Q: What does LAK on r2SCAN geometries give for an H atom (of a hydroxyl; nearest O at 1.001 and 2.83 Å; its O has Ga at 1.86 Å (which has 4 O), In at 2.11 Å (6 O)) at interstitial H (charge -1; as a hydroxyl; nearest metals Ga at 2.2 Å, Ga at 2.3 Å, In at 2.7 Å, Ga at 3.3 Å and Ga at 3.6 Å) in non-crystalline In-Ga oxide of metal composition In:Ga = 1:5 (remark: such values missed their lab check, which had only other elements; a learned potential made the glass; the structure isn't a minimum in HSE06; it may ionize in a larger cell; metals trap two of the electrons, and in HSE06 such forms are almost never as stable as charge +1)?
A: The ²H quadrupole coupling C_Q (eQV_zz/h) is 0.208 MHz and the quadrupolar asymmetry parameter η_Q is 0.09.

Task: estimate the HSE06 on r2SCAN geometries result for an O atom (bonded to 1 In and 3 Zn; 2.76 Å from the defect) at an O vacancy (charge 0; the missing O was bonded to 1 In and 3 Zn; nearest metals Zn at 1.5 Å, Zn at 1.6 Å, Zn at 1.6 Å, In at 2.4 Å and Zn at 3.6 Å) in amorphous In-Ga-Zn-O (In:Ga:Zn = 1:1:4) (remark: such values missed their lab check; a learned potential made the glass).
Answer: C_Q(¹⁷O) 4.23 MHz